Computed values

compound; space group; functional; mean density of states in a window of roughly ±0.2 eV centred on E_F [states/eV per atom]
AgInSn2Te4; P2/m, monoclinic; HSE; 0.330
Na3OsS4; I4/mmm, tetragonal; TASK; 0.620